Computed values

crystal & symmetry & case & theory & remark & result \\
\hline
orthorhombic Ca-Au compound CaAu$_2$ & Imma, orthorhombic & - & LAK & not checked against measurements & product ρλ of resistivity and mean free path (constant mean free path, along a) 13.2 ×10⁻¹⁶ Ω m²; product ρλ of resistivity and mean free path (constant mean free path, along b) 23.2 ×10⁻¹⁶ Ω m²; product ρλ of resistivity and mean free path (constant mean free path, along c) 15.0 ×10⁻¹⁶ Ω m²; product ρλ of resistivity and mean free path (constant mean free path, averaged over directions) 16.2 ×10⁻¹⁶ Ω m² \\
monoclinic cobalt palladium tantalum selenide Co$_2$PdTa$_4$Se$_{12}$ & C2/m, monoclinic & r²SCAN geometry, b < a < c setting & r2SCAN with spin–orbit coupling & without dispersion, so weakly bound layers or chains may lie too far apart; its Fermi surface is small, so slight doping could change this greatly & product ρλ of resistivity and mean free path (constant mean free path, from the conductivity's mean over directions) 187 ×10⁻¹⁶ Ω m² \\
HfOsP & P-62m & - & r2SCAN & not checked against measurements; the phonons aren't converged; the lattice has imaginary phonons at 295 K in one or more functionals & product ρλ of resistivity and mean free path (constant mean free path, along a) 30.5 ×10⁻¹⁶ Ω m²; product ρλ of resistivity and mean free path (constant mean free path, along c) 8.14 ×10⁻¹⁶ Ω m²; product ρλ of resistivity and mean free path (constant mean free path, averaged over directions) 15.9 ×10⁻¹⁶ Ω m² \\